Computed values

DyIr3B2 [P6/mmm] by r²SCAN + spin-orbit coupling (remark: The undoped crystal's own electrons and holes change the coefficient by 10 μV/K or more up to 10²¹ per cm³ at 300 K, up to 10²¹ at 600 K and up to 10²¹ at 900 K, and the second set's often at heavier doping and lower temperature too. Those values, of which some even have their sign reversed, hang on the overlap, and on giving electrons and holes the same relaxation time. r2SCAN can close a real gap. In the DFT code and without spin-orbit coupling, HSE06 gives these bands no gap) → undoped Seebeck coefficient with scattering by density of states (300 K) -9 μV/K, undoped Seebeck coefficient with scattering by density of states (600 K) -15 μV/K, undoped Seebeck coefficient with scattering by density of states (900 K) -22 μV/K
B1 LaSb by HSE06 + spin-orbit coupling → undoped carriers of each sign (300 K) 1.7e+20 per cm³, undoped carriers of each sign (600 K) 1.9e+20 per cm³, undoped carriers of each sign (900 K) 2.1e+20 per cm³
TlCl [Cmcm] by hybrid DFT (HSE06) → electronic permittivity 4.62, refractive index 2.15, birefringence 0.143, reflectance below the gap 0.133, electronic polarisability 7.67 Å³ per formula unit; vs experiment: TlCl (Pm-3m): electronic permittivity = 5.1 (table mostly at 300 K), refractive index = 2.22
Ag2BeSnSe4 [I-4] by r²SCAN+rVV10 → isochoric specific heat at 298 K 0.280 J/(g K)